Calculated properties

r2SCAN run on Rb2NiS2, (010)-oriented film, roughly 11 angstroms thick, using the ordered phase's crystallographic axes, outermost sulfur atoms replaced by tellurium finished: electron affinity = 3.82 eV
vdW-DF3-opt2 run on RbH2OF(010) surface (Pnma), thickness t = 8.3 Å finished: electron affinity = 1.65 eV
WC run on K2HOBr(100) surface (P21/m), thickness t = 19.0 Å finished: electron affinity = 1.08 eV
r2SCAN+D3(BJ) run on Hf3Zr2Se10 (C2/m), sheet, 1 layer finished: electron affinity = 5.05 eV
MS2 run on SbTeCl (P3m1), ultrathin sheet, 2-layer slab (remark: doubtful) finished: electron affinity = 6.22 eV
HISS run on SrSn2Te3(010) surface (C2/m), thickness t = 13.7 Å finished: electron affinity = 4.76 eV
HSE06 run on NiVO4(110) surface (C2/c), thickness t = 9.0 Å finished: electron affinity = 6.88 eV
BLYP run on K2HgGeSe4(100) surface (I-42m), thickness t = 11.9 Å finished: electron affinity = 3.21 eV
PBEsol run on RbInPo(001) surface (Cmcm), thickness t = 5.5 Å finished: electron affinity = 2.49 eV
LDA run on GaAl3As2Sb2(11-20) surface (P3m1), thickness t = 10.4 Å finished: electron affinity = 4.05 eV
r2SCAN+D3(BJ) run on SrAgBi(110) surface (F-43m), thickness t = 5.0 Å finished: electron affinity = 2.78 eV
HSE12s run on Nb3SBr7 (P3m1), sheet, 1 layer (remark: doubtful) finished: electron affinity = 4.96 eV
r2SCAN run on Ga2GeO5(010) surface (Cmcm), thickness t = 9.8 Å finished: electron affinity = 5.26 eV
SCAN+rVV10 run on In2Ga2AsSb3(11-20) surface (P3m1), thickness t = 11.0 Å finished: electron affinity = 4.15 eV
vdW-DF3-opt1 run on AgInTiS3, (010)-oriented film, roughly 8 angstroms thick, using the ordered phase's crystallographic axes, outermost indium atoms replaced by lithium finished: electron affinity = 4.52 eV
mTASK run on NbS2H (R3m), ultrathin sheet, 3-layer slab (remark: doubtful) finished: electron affinity = 3.89 eV